Calculated properties

crystal	space group	method	enthalpy of formation [eV/atom]
Na₂AsH	I4mm	DFT (PBEsol)	-0.3
Ta2W4Mo	R-3m	PET-OMat-S (machine-learned potential)	-0.1
BeCu2BrCl3	Cm	BEEF-vdW	-0.9
Cd2HgO3	R-3m	DFT (r2SCAN)	-1.0